We ran r2SCAN+rVV10 on BiSb$_2$Se$_3$ (No. 164) and found that its transmittance of daylight through a film 10 nm thick is 12 %, its plasmonic quality −ε1/ε2 at 1550 nm is 0.00, its reflectance at 1550 nm is 47 % and its contrast of the reflectance between polarisations at 1550 nm is 1 points.

When CdSn3Ta2O9 (Cm) is calculated with r2SCAN, the formation energy is -2.11 eV per atom.

We ran HSE06 on β-Li$_3$O$_4$Ta and found that its formation energy is -2.58 eV per atom.

We ran PBEsol on Ti3Ge2 (P4/mbm) and found that its bulk modulus is 144 GPa.

We ran r2SCAN+U on CoCrO$_4$ (No. 63) and found that its shear modulus is 47 GPa and its Young's modulus is 117 GPa.

When CF-type Al$_2$CaO$_4$ is calculated with Boltzmann equation in r2SCAN, the share of the lattice thermal conductivity that is tunnelling between modes at 300 K by the Boltzmann equation in r2SCAN is 5.41 %, the ratio of the best direction's lattice thermal conductivity to the worst's at 300 K by the Boltzmann equation in r2SCAN is 2.29, the lattice thermal conductivity in its worst direction at 300 K by the Boltzmann equation in r2SCAN is 9.71 W/(m K), the mean width of the phonons, as a share of their frequency, at 300 K by the Boltzmann equation in r2SCAN is 1.01 % and the mean lattice thermal conductivity in r2SCAN at 300 K is 14.2 W/(m K).

When the (110) facet of luzonite-type Ga$_3$InP$_4$ (No. 215) is calculated with r2SCAN, the surface energy is 0.83 J/m².

When Ta$_3$W$_2$ (No. 139) is calculated with r2SCAN+rVV10, the formation energy is -0.09 eV per atom.